Task: estimate the DFT-r2SCAN result for the Ti–Ti solute pair (both atoms on Al lattice sites) in tetragonal Al$_2$Cu (I4/mcm, tetragonal) (structure: θ phase, supercell: 96 sites, pair distance: 3.37 Å, site-to-site distance: 3.19 Å, shared host neighbors: 4).
Answer: off-centre shift Δr of Ti (min. of 2 unique values) 0.10 angstrom and largest of the 2 distinct Ti off-site displacements 0.25 angstrom